{"formula": "orthorhombic MgHg2S3", "sg": "Imm2", "case": "Hg self-interstitial (Hg(i)), growth conditions most conducive to defect formation", "xc": "r2SCAN+rVV10 with HSE06 band edges", "remark": "further charges may be stable", "formation energy with Fermi level at valence band top (charge +2) [eV]": -0.93, "formation energy with Fermi level at valence band top (charge +1) [eV]": 0.57, "formation energy with Fermi level at valence band top (charge 0) [eV]": 2.10}
{"formula": "Zn2MoO4(TeO3)", "sg": "P21", "case": "Mo on Te's site, in the growth that favours it most", "xc": "r2SCAN with HSE06 band edges", "formation energy with Fermi level at valence band top (charge +1) [eV]": -0.47}
{"formula": "Ruddlesden-Popper Sr2HfO4", "sg": "I4/mmm", "case": "interstitial O, in the growth that favours it most", "xc": "r2SCAN with HSE06 band edges", "remark": "further charges may be stable; The perfect crystal gains by a distortion that a defect or a carrier set off in another calculation, so it is probably unstable at 0 K, and these numbers are for the undistorted form", "formation energy with Fermi level at valence band top (charge 0) [eV]": 0.94}
{"formula": "Ag2TiF6", "sg": "P42/mnm", "case": "Nb on Ti's site, in the growth that favours it most", "xc": "r2SCAN with HSE06 band edges", "remark": "further charges may be stable", "formation energy with Fermi level at valence band top (charge +1) [eV]": -1.07, "formation energy with Fermi level at valence band top (charge 0) [eV]": 1.94}
{"formula": "triclinic Ga27As26N", "sg": "P1", "case": "Mn replacing Ga (Mn(Ga)), 1a position (0.7, 0.38, 0.38), optimal growth conditions for forming this defect", "xc": "r2SCAN with HSE06 band edges", "remark": "further charges may be stable", "formation energy with Fermi level at valence band top (charge -1) [eV]": 0.78}
{"formula": "tetragonal YAgMgF6", "sg": "P4_2nm", "case": "Al replacing Mg (Al(Mg)), growth conditions most conducive to defect formation", "xc": "r2SCAN with HSE06 band edges", "remark": "further charges may be stable", "formation energy with Fermi level at valence band top (charge +1) [eV]": -0.77}
{"formula": "yavapaiite-type BaGe(PO4)2", "sg": "C2/m", "case": "interstitial Ba, in the growth that favours it most", "xc": "r2SCAN with HSE06 band edges", "remark": "further charges may be stable", "formation energy with Fermi level at valence band top (charge +2) [eV]": -2.94, "formation energy with Fermi level at valence band top (charge +1) [eV]": 1.79, "formation energy with Fermi level at valence band top (charge 0) [eV]": 5.28}
{"formula": "orthorhombic ZrO2", "sg": "Pca2_1", "case": "Fe at an interstitial site (Fe(i)), growth conditions most conducive to defect formation", "xc": "r2SCAN with HSE06 band edges", "remark": "further charges may be stable", "formation energy with Fermi level at valence band top (charge +1) [eV]": 0.23}
{"formula": "rhombohedral ThNF", "sg": "R-3m", "case": "vacancy on the F sublattice (V(F)), growth conditions most conducive to defect formation", "xc": "r2SCAN with HSE06 band edges", "formation energy with Fermi level at valence band top (charge 0) [eV]": 0.52}
{"formula": "Nb9O21(PO4)", "sg": "I-4", "case": "Nb vacancy, site 8g at 0.11 0.67 -0.0, in the growth that favours it most", "xc": "r2SCAN with HSE06 band edges", "remark": "By its imaginary polar vibration the perfect crystal would distort at 0 K, and these numbers are for the undistorted form", "formation energy with Fermi level at valence band top (charge +1) [eV]": 5.17, "formation energy with Fermi level at valence band top (charge 0) [eV]": 6.25, "formation energy with Fermi level at valence band top (charge -1) [eV]": 7.85, "formation energy with Fermi level at valence band top (charge -2) [eV]": 10.78, "formation energy with Fermi level at valence band top (charge -5) [eV]": 16.11}
{"formula": "orthorhombic La3BO3N2", "sg": "Pnma", "case": "N antisite on the O site (N(O)), Wyckoff position 4c at (0.4, 0.25, 0.42), growth conditions giving the defect its lowest formation energy", "xc": "r2SCAN with HSE06 band edges", "formation energy with Fermi level at valence band top (charge 0) [eV]": 1.16, "formation energy with Fermi level at valence band top (charge -1) [eV]": 1.91}
{"formula": "β-TeO3", "case": "Ni replacing Te (Ni(Te)), reservoirs: phases into which the host would decompose", "xc": "r2SCAN with HSE06 band edges", "formation energy with Fermi level at valence band top (charge -2) [eV]": 8.87, "formation energy with Fermi level at valence band top (charge -3) [eV]": 12.36}
{"formula": "scheelite-type BaMoO4", "case": "Nb replacing Mo (Nb(Mo)), growth conditions most conducive to defect formation", "xc": "r2SCAN with HSE06 band edges", "formation energy with Fermi level at valence band top (charge +2) [eV]": -0.34, "formation energy with Fermi level at valence band top (charge 0) [eV]": 1.93, "formation energy with Fermi level at valence band top (charge -1) [eV]": 3.73}
{"formula": "cubic AgSbF6", "sg": "Ia-3", "case": "O replacing F (O(F)), growth conditions most conducive to defect formation", "xc": "r2SCAN with HSE06 band edges", "remark": "further charges may be stable", "formation energy with Fermi level at valence band top (charge 0) [eV]": 1.10}
{"formula": "cubic HfV2O7", "sg": "Pa-3", "case": "Co replacing Hf (Co(Hf)), growth conditions most conducive to defect formation", "xc": "r2SCAN with HSE06 band edges", "remark": "further charges may be stable", "formation energy with Fermi level at valence band top (charge +3) [eV]": 0.93, "formation energy with Fermi level at valence band top (charge +2) [eV]": 0.80, "formation energy with Fermi level at valence band top (charge +1) [eV]": 1.44, "formation energy with Fermi level at valence band top (charge 0) [eV]": 2.40, "formation energy with Fermi level at valence band top (charge -1) [eV]": 4.12, "formation energy with Fermi level at valence band top (charge -2) [eV]": 6.77}
{"formula": "orthorhombic KNb3O8", "sg": "Cmcm", "case": "Hf replacing Nb (Hf(Nb)), Wyckoff position 4c at (0, 0.76, 0.25), growth conditions giving the defect its lowest formation energy", "xc": "r2SCAN with HSE06 band edges", "formation energy with Fermi level at valence band top (charge 0) [eV]": 2.11, "formation energy with Fermi level at valence band top (charge -1) [eV]": 3.36}
{"formula": "MgZn7O8", "sg": "P3m1", "case": "interstitial Zn, in the growth that favours it most", "xc": "r2SCAN with HSE06 band edges", "remark": "further charges may be stable", "formation energy with Fermi level at valence band top (charge +2) [eV]": -2.08, "formation energy with Fermi level at valence band top (charge +1) [eV]": 0.56}
{"formula": "rhombohedral HfNb3O6", "sg": "R-3", "case": "F replacing O (F(O)), at (0.08, 0.5, 0.83), Wyckoff 18f, defect E_form minimized over allowed chemical potentials", "xc": "r2SCAN with HSE06 band edges", "formation energy with Fermi level at valence band top (charge +1) [eV]": -0.15}
{"formula": "orthorhombic SnGeO4", "sg": "Cmmm", "case": "Cl replacing O (Cl(O)), 4i, frac. coords. 0 0.32 0, growth conditions minimizing the defect's E_form", "xc": "r2SCAN with HSE06 band edges", "remark": "further charges may be stable", "formation energy with Fermi level at valence band top (charge +1) [eV]": -0.17}
{"formula": "triclinic CaHfTi2O7", "sg": "P-1", "case": "Al replacing Hf (Al(Hf)), 2i, frac. coords. 0.5 0.76 0.97, growth conditions minimizing the defect's E_form", "xc": "r2SCAN with HSE06 band edges", "formation energy with Fermi level at valence band top (charge +3) [eV]": -1.64, "formation energy with Fermi level at valence band top (charge +2) [eV]": -0.55, "formation energy with Fermi level at valence band top (charge -1) [eV]": 3.46}
{"formula": "Na4AgF5", "sg": "Immm", "case": "interstitial H, in the growth that favours it most", "xc": "r2SCAN with HSE06 band edges", "formation energy with Fermi level at valence band top (charge +1) [eV]": 0.83}
{"formula": "orthorhombic GaAl4Sb5", "sg": "Imm2", "case": "Al self-interstitial (Al(i)), growth conditions most conducive to defect formation", "xc": "r2SCAN+rVV10 with HSE06 band edges", "remark": "further charges may be stable", "formation energy with Fermi level at valence band top (charge +2) [eV]": 1.74, "formation energy with Fermi level at valence band top (charge +1) [eV]": 0.86, "formation energy with Fermi level at valence band top (charge 0) [eV]": 2.44}
{"formula": "orthorhombic Ag2GeO3", "sg": "P2_12_12_1", "case": "Ga replacing Ge (Ga(Ge)), reservoirs: phases into which the host would decompose", "xc": "r2SCAN with HSE06 band edges", "remark": "further charges may be stable", "formation energy with Fermi level at valence band top (charge 0) [eV]": 1.07}
{"formula": "tetragonal Cs3ZnH5", "sg": "I4/mcm", "case": "Mn replacing Zn (Mn(Zn)), reservoirs: phases into which the host would decompose", "xc": "r2SCAN with HSE06 band edges", "formation energy with Fermi level at valence band top (charge +2) [eV]": 0.81, "formation energy with Fermi level at valence band top (charge +1) [eV]": 0.04, "formation energy with Fermi level at valence band top (charge 0) [eV]": 0.34}